DFT results

Crystal & System & Method & Remark & C 1s core-level binding energy (CLBE, from the surface's pre-adsorption vacuum level, aligned to one measured peak) [eV] \\
\hline
hydroxylated α-cristobalite SiO₂(101) (single silanols, 4.9 OH/nm²) & C atom (in a molecule with no bond to the surface; bonded to 3 H and Ga) of intact adsorbed GaMe, surface coverage 0.61 nm⁻² & r2SCAN ΔSCF on r2SCAN+rVV10 geometries & its lab check passed, but had no case like this; at best metastable, as a reacted form is lower & 288.60 \\